DFT results

NiCN₂ in Cmcm, no. 63, neutral Ni vacancy (V_Ni), vs. pure elements, 32 atoms/cell by DFT (PBEsol) → defect formation energy 0.95 eV